DFT results

crystal  space group  case  method  remark  result
NbMn  Cmmm  (010)-oriented surface, 11.1 Å slab  DFT-PBEsol  -  electron work function 4.53 eV
HfTaB2  P4/mmm  (110) surface, 9.3 Å film  DFT (LDA)  -  mean density of states in a window of roughly ±0.2 eV centred on E$_{F}$ 0.600 states/eV per atom
Ru$_{2}$P  Fm-3m  (111)-oriented surface, 9.5 Å slab  DFT-PBEsol  -  mean density of states in a window of roughly ±0.2 eV centred on E$_{F}$ 1.325 states/eV per atom
GaAl$_{5}$AsP$_{5}$  Cm  -  PET-OMat-S (machine-learned potential)  -  formation energy per atom -0.26 eV atom⁻¹
Ga$_{2}$AlP$_{2}$As  P3m1  neutral As-site vacancy, supercell size: 24 atoms, reference: pure elements  DFT (r2SCAN)  doubtful  formation energy 4.16 eV
HfZrCN  R3m  Hf-site Na, sublattice concentration 1/7  DFT-PBEsol  -  substitution energy E$_{sub}$ 4.50 eV
Be$_{5}$CdO$_{6}$  Cm  -  DFT-PBE  -  V/N 8.4 Å^3/atom
W$_{3}$MoS$_{8}$  Pmm2  -  PBE+D3(BJ)  -  unit cell dimension a 3.153 Å; unit-cell edge length b 12.11 Å; length of lattice vector c 5.460 Å